First-principles data

crystal	symmetry	case	theory	formation enthalpy [eV]
Fe3Ge2Ti2	R3m	neutral native Ge interstitial (Ge_i), 28-atom simulation cell, with respect to the elemental phases	SevenNet-0 (machine-learned potential)	1.31